First-principles data

crystal  symmetry  case  method  remark  magnetic moment per atom [Bohr magnetons per atom]
Pd3Ni4  R3m  spins ferromagnetic  LDA  -  0.5
trigonal CrMnP2  P-3m1, trigonal  -  AM05  -  0.3
monoclinic LiMnSeTe  Cm, monoclinic  -3% strain applied along the [100] axis  GGA-PBE  -  0.0
hexagonal CrCuAs  P-62m, hexagonal  -  LDA  not the ground state  1.3
trigonal VSTe  P-3m1, trigonal  -  GGA-PBE  -  0.2
orthorhombic RbAgVF6  Imma, orthorhombic  -  PBE+U  -  0.1
orthorhombic Cs2TiPAs  Immm, orthorhombic  at the lattice parameters of Cs2ZrPAs  GGA-PBE  -  0.2
Fe2Co3Pd3  P4mm  on the lattice of Fe2Co3Ni3  GGA-PBE  -  1.3